First-principles data

Within r2SCAN+rVV10, Ba<sub>2</sub>PdO<sub>2</sub>Cl<sub>2</sub> (space group #139) is found to have a volume of 20.4 Å³/atom.